DFT results

When Bi substituting for Se (next to 3 Hf) in HfZrSe2Te2 (P-3m1) (1 in 16) is calculated with r2SCAN+SOC, the near-Fermi-level density of states (DOS, window half-width ≈ 0.4 eV) is 0.202 states/eV per atom.
We ran BEEF-vdW on the neutral point defect Va_{Pd} in tetragonal Co3Pd (P4/mmm, No. 123) (32-atom cell) and found that its near-Fermi-level density of states (DOS, window half-width ≈ 0.4 eV) is 1.199 states/eV per atom, its spin polarization P close to the Fermi level is -76.07 %, its net spin magnetic moment per cell is 44.01 μB and its maximum atom-resolved spin moment is 1.827 μB.
We ran DFT-r2SCAN on monoclinic Al2N8Sn3Zn3 (Pm, No. 6) and found that its near-Fermi-level density of states (DOS, window half-width ≈ 0.4 eV) is 0.102 states/eV per atom.
We ran DFT-r2SCAN on the (110) facet of tetragonal Bi4SeY5 (I4/m, No. 87) (6.9 Å film) and found that its work function is 3.7 eV.
We ran PET-OMat-S (machine-learned potential) on tetragonal Cu2NiRh (I-4m2, No. 119) (remark: without LO-TO splitting) and found that its highest optical phonon frequency at Γ is 255 1/cm.
We ran DFT-HSE06 on the neutral point defect Va_{Zn} (site 1 of 3) in monoclinic Cd2MgS6Zn3 (Cm, No. 8) (36-atom cell) and found that its calculated width of the largest electronic gap close to EF is 2.517 eV, its calculated HOMO-LUMO gap is 0.000 eV, its net spin magnetic moment per cell is 2 μB and its maximum atom-resolved spin moment is 0.335 μB.
We ran optB86b-vdW on the (100) surface of LaPtInGa2 (P4/nmm) (8.8 Å film) and found that its work function is 4.1 eV.
We ran BEEF-vdW on Si substituting for Ge in CoNiGe4 (Fmmm) (1 in 16) and found that its near-Fermi-level density of states (DOS, window half-width ≈ 0.4 eV) is 0.389 states/eV per atom.
When tetragonal Co2HfSc (P4/mmm, No. 123) is calculated with HISS, the near-Fermi-level density of states (DOS, window half-width ≈ 0.2 eV) is 0.284 states/eV per atom, the spin polarization P close to the Fermi level is 59.93 % and the maximum atom-resolved spin moment is 1.523 μB.
We ran DFT-r2SCAN on the point defect Mg_{Na} (site 3 of 3) in rhombohedral Cl6InNa3 (R3, No. 146) (1 in 9) and found that its substitution energy is 0.7 eV.
We ran HSE06+D3(BJ) on an isolated sheet of monoclinic AsS6Sb3 (P21/m, No. 11) (2 layers) and found that its calculated Eg (direct) is 1.152 eV.
We ran HISS on the point defect Se_{Cl} in a sheet of BrClZr (8.33% Se) (remark: doubtful: the step to a band edge, which was taken from another method's bands, may not hold here) and found that its calculated width of the largest electronic gap close to EF is 1.085 eV and its calculated HOMO-LUMO gap is 1.085 eV.
We ran SCAN+rVV10 on Ru substituting for Ir (next to 6 Hf, 4 Ir and 2 Mg) in MgHf5Ir6 (C2/m) (1 in 12) and found that its substitution energy is 0.4 eV.
We ran DFT-PBEsol on the (101) facet of tetragonal CrN (I4/m, No. 87) (8.5 Å film) and found that its average nearest-neighbor distance ⟨dNN⟩ is 1.791 angstrom, its film thickness measured between the outermost atomic centers is 7.403 angstrom and its min. internuclear distance is 1.758 angstrom.
We ran DFT-PBEsol on the point defect Pt_{Pd} (site 4 of 4) in trigonal Co7Ni3Pd4 (P3m1, No. 156) (25% Pt) and found that its near-Fermi-level density of states (DOS, window half-width ≈ 0.4 eV) is 1.149 states/eV per atom, its spin polarization P close to the Fermi level is -56.28 %, its net spin magnetic moment per cell is 14.98 μB and its maximum atom-resolved spin moment is 1.848 μB.
We ran DFT-PBEsol on tetragonal Ba2FeO6Ta (P4/mmm, No. 123) (remark: not the ground state) and found that its near-Fermi-level density of states (DOS, window half-width ≈ 0.4 eV) is 0.211 states/eV per atom, its spin polarization P close to the Fermi level is -42.85 % and its maximum atom-resolved spin moment is 3.211 μB.
We ran optPBE-vdW on the point defect C_{P} (site 4 of 5) in trigonal AsGaIn5P5 (P3m1, No. 156) (1 in 20) (remark: doubtful) and found that its net spin magnetic moment per cell is 0.464 μB and its maximum atom-resolved spin moment is 0.035 μB.
We ran DFT (LDA) on the neutral point defect C_{i} in trigonal C4Nb2SiTa (P3m1, No. 156) (32-atom cell, from the pure elements) (remark: doubtful: it includes the strain energy of another functional's geometry) and found that its energy of formation is 1.6 eV.
We ran DFT-PBEsol on BiSb2As5Te6 (Pm) and found that its volume per atom is 28 Å³ per atom.
We ran DFT-HSE06 on AlGaP2S6Se2 (P1) (remark: doubtful: it includes the strain energy of another functional's geometry) and found that its ΔH_mix relative to AlPS3Se (P1) and GaPS3Se (P1) is 0.126 meV per atom.
When the (100) facet of tetragonal GdPt2Si2 (P4/nmm, No. 129) (4.2 Å film) is calculated with HSEsol, the work function is 4.4 eV.
When the neutral point defect Va_{Zr} in orthorhombic AlCo2Zr2 (Immm, No. 71) (30-atom cell, from the pure elements) is calculated with DFT-HSE06 (remark: doubtful: it includes the strain energy of another functional's geometry), the energy of formation is 3.5 eV.
When the point defect Pb_{Ge} (site 3 of 3) in monoclinic Ge3Rh4Si (Pm, No. 6) (1 in 12) is calculated with DFT-HSE06, the near-Fermi-level density of states (DOS, window half-width ≈ 0.4 eV) is 0.302 states/eV per atom.
When the point defect Rh_{Zn} (site 2 of 3) in 6H-SZn (P63mc, No. 186) (1 in 18) is calculated with PBEsol+SOC, the net spin magnetic moment per cell is 2.994 μB, the maximum atom-resolved spin moment is 1.622 μB and the highest atom-resolved orbital moment mL in absolute value is 0.203 μB.
We ran DFT-HSE06 on the (001) facet of monoclinic AsAuTe (C2/m, No. 12) (13.1 Å film) (remark: doubtful) and found that its calculated Eg (direct) is 1.204 eV.
We ran DFT-r2SCAN on monoclinic CCl2N2Pb2 (C2/m, No. 12) and found that its volume per atom is 21 Å³ per atom.
When the (110) facet of tetragonal AgMgSr2 (P4/mmm, No. 123) (5.5 Å film) is calculated with DFT-r2SCAN (remark: doubtful), the near-Fermi-level density of states (DOS, window half-width ≈ 0.2 eV) is 1.073 states/eV per atom.
When orthorhombic AlAs3GaIn2N (Aem2, No. 39) is calculated with DFT-r2SCAN, the E_form is -0.4 eV per atom.
When the point defect Br_{O} (4-fold site) in alpha-O8V2Zn3 (1 in 16) is calculated with HISS, the calculated HOMO-LUMO gap is 3.992 eV, the net spin magnetic moment per cell is 1 μB and the maximum atom-resolved spin moment is 0.776 μB.
When the (110) surface of MnCo4 (I4/m) (3.9 Å film) is calculated with DFT-PBEsol, the surface formation energy is 3.2 J/m².
When an isolated sheet of monoclinic Bi2GaSbTe6 (Pm, No. 6) (2 layers) is calculated with HSEsol (remark: doubtful: this k-mesh is coarse for a metal), the electron affinity is 4.9 eV.
We ran r2SCAN+SOC on the (100) facet of tetragonal AuPtW (P4/nmm, No. 129) (6.9 Å film) and found that its work function is 4.8 eV.